We ran PBEsol ΔSCF on r²SCAN+rVV10 geometries on a surface Ir atom (bonded to 9 Ir, and to Cl and W of the adsorbate; 0.1 Å above the adsorbate-free surface's top heavy atom; one of 2 alike) beside intact adsorbed WCl5 on adsorbate-free Ir (111) facet (coverage 0.98 per nm²) (remark: its lab check passed, but had no case like this) and found that its Ir 4f7/2 BE (vs. E<sub>F</sub>, one-point calibration to experiment) is 60.63 eV and its Ir 4f7/2 CLS relative to the substrate component is -0.17 eV.